HfPd (#51) by HSE06 -> density of states within about 0.4 eV of the Fermi level 0.542 states/eV per atom
Ca2Cu2BiSb (#115) by HISS+SOC -> density of states within about 0.4 eV of the Fermi level 0.035 states/eV per atom
Zr3GeP (Cmcm) by PBEsol -> density of states within about 0.4 eV of the Fermi level 0.587 states/eV per atom
Y5ScNi2Zn4 (C2/m) by r2SCAN -> density of states within about 0.4 eV of the Fermi level 0.637 states/eV per atom
Hf2RuAl3 (#194), uniaxial strain ∥ [11-20]: +3.6%, transverse dimensions constant by LDA -> density of states within about 0.4 eV of the Fermi level 0.800 states/eV per atom
Nb3MoAl4 (#42) by vdW-DF2 -> density of states within about 0.4 eV of the Fermi level 0.700 states/eV per atom
FePd3 (#123) by OFR2 -> density of states within about 0.4 eV of the Fermi level 0.961 states/eV per atom, largest spin moment on one atom 3.352 μB; vs lab value: FePd3 (Cu3Au type, Pm-3m): ordered moment = 2.7 μB (for Fe)
BaNbP2O8 (#164), shear strain of +2.25% between the [0001] and [1-100] directions by rSCAN (remark: doubtful: a missing or small moment may come from starting with too little spin, or none) -> density of states within about 0.4 eV of the Fermi level 0.384 states/eV per atom
HfFe4Al8 (#139), P = 5 GPa by HSE06 -> density of states within about 0.4 eV of the Fermi level 0.300 states/eV per atom, spin polarisation near the Fermi level -10.53 %, largest spin moment on one atom 2.300 μB
PtAu (#65) by HSE06 -> density of states within about 0.4 eV of the Fermi level 0.401 states/eV per atom
In3S4 (Fd-3m) by BLYP -> density of states within about 0.4 eV of the Fermi level 0.336 states/eV per atom
PdAu (R-3m) by PBEsol (remark: doubtful: the k-mesh, or the interpolation on it, may be too coarse) -> density of states within about 0.4 eV of the Fermi level 0.896 states/eV per atom
PbCoS2 (P4/nmm), no spin by AM05 -> density of states within about 0.4 eV of the Fermi level 0.590 states/eV per atom
UMo6S8 (R-3) by PBEsol -> density of states within about 0.4 eV of the Fermi level 0.521 states/eV per atom, spin polarisation near the Fermi level 76.96 %, largest spin moment on one atom 1.950 μB
W2RuPt9 (#123) by LDA -> density of states within about 0.4 eV of the Fermi level 1.138 states/eV per atom
Zr4ZnCdN (#2) by PBEsol -> density of states within about 0.4 eV of the Fermi level 0.775 states/eV per atom